NH₃/NiAl(100) adlayer system with Al termination, surface cell area 1.0 nm² by RPBE//rev-vdW-DF2 (remark: not checked against measurements) => average chemisorption or physisorption energy per adsorbate at 1.0 per nm², negative if bound -0.91 eV, average chemisorption or physisorption energy per adsorbate at 2.0 per nm², negative if bound -0.87 eV, average chemisorption or physisorption energy per adsorbate at 3.0 per nm², negative if bound -0.82 eV, average chemisorption or physisorption energy per adsorbate at 4.0 per nm², negative if bound -0.75 eV, average chemisorption or physisorption energy per adsorbate at 5.0 per nm², negative if bound -0.60 eV, average chemisorption or physisorption energy per adsorbate at 6.0 per nm², negative if bound -0.52 eV
the reactant complex of the gas-phase ligand exchange TaH3(CH3O)2 + AlH3 → TaH4(CH3O) + AlH2(CH3O), singlet by ωB97X-D3(BJ) => Al–O separation for the bond created by the reaction 4.14 angstrom, Mayer bond index of the Al-O bond that the reaction creates 0.00